r2SCAN run on Cu on H-terminated diamond(110) finished: interface energy E_int = 0.78 J/m2
r2SCAN+rVV10 run on Ru (0001) in contact with Si3N4 (0001) (α-silicon nitride type) (remark: this method failed its lab check) finished: work of separation W_sep = 2.57 J/m2, work of adhesion (capped at twice the metal surface energy) = 2.57 J/m2, θ_c = 102 deg
HSE06 with spin–orbit coupling run on junction between Ga0.75In0.25As and Ge on a (110) Ge substrate (remark: this method failed a lab check: barrier for electrons) finished: E_c(Ge) - E_c(Ga0.75In0.25As) = 0.169 eV
a dielectric-dependent hybrid with spin–orbit coupling run on junction between β-Al1.25In0.5Ga0.25O3 and β-Ga1.25Al0.75O3 on a (001) β-Ga1.25Al0.75O3 substrate (remark: this method failed a lab check: barrier for holes) finished: E_v(β-Al1.25In0.5Ga0.25O3) - E_v(β-Ga1.25Al0.75O3) = 0.085 eV
r2SCAN run on LaPd3 on GaP(110) finished: interface energy E_int = 0.23 J/m2
r2SCAN+rVV10 run on P-3m1 HfS2(0001) on F-43m CdTe(110) finished: work of separation W_sep = 0.19 J/m2, shortest film–substrate distance = 3.55 Å, potential step due to the interface dipole = 0.10 eV
r2SCAN+rVV10 run on monolayer BiOBr on ZrC(100) finished: unrelaxed interfacial cleavage energy = 0.388 J/m2, vertical separation d_z at the interface = 3.232 Å, WF of the contact = 3.943 eV, change in vacuum level upon adsorption of the 2D material = 0.427 eV
r2SCAN+rVV10 run on P63/mmc AuSn(0001) on Immm RbO(011) finished: shortest film–substrate distance = 2.17 Å, potential step due to the interface dipole = 2.56 eV